p(2×1)-O/Mo(110) (0.5 ML, threefold hollow), surface Mo atom (bonded to O and 10 Mo, and to 2 F of the adsorbate; 1.1 Å below the adsorbate-free surface's top heavy atom) beside reacted ClF3 (split into Cl (on Mo) and 3 × F (on Mo)), at a coverage of 0.89/nm²
functional: r2SCAN+rVV10
remark: other products may be lower
bond length Mo-O: 2.07 Å
shortest bond length Mo-Mo: 2.66 Å
longest bond length Mo-Mo: 3.21 Å
shortest bond length Mo-F (to the adsorbate): 2.11 Å
longest bond length Mo-F (to the adsorbate): 2.14 Å